First-principles data

[r²SCAN] Tc5Co (Cmmm, No. 65): bulk modulus B = 292 GPa
[r²SCAN] Zr4Rh2N (Fd-3m, No. 227): bulk modulus B = 176 GPa